DFT results

We ran r2SCAN on Ca5Cu2In (I4/mcm) and found that its In NQCC (absolute value) is 22.6 MHz and its highest ν_NQR(In) is 3.76 MHz.